First-principles data

Crystal & Theory & Remark & log10 of the rate constant for desorption in s⁻¹ at 200 °C & log10 of the rate constant for desorption in s⁻¹ at 300 °C & log10 of the rate constant for desorption in s⁻¹ at 400 °C \\
\hline
adsorbed AlH2(CH3) on Al-terminated Ni2Al3(10-11) & detailed balance with unit sticking on r²SCAN+rVV10//rev-vdW-DF2 & the same calculation in rev-vdW-DF2 missed its lab check on binding energies & -10.0 & -5.3 & -2.1 \\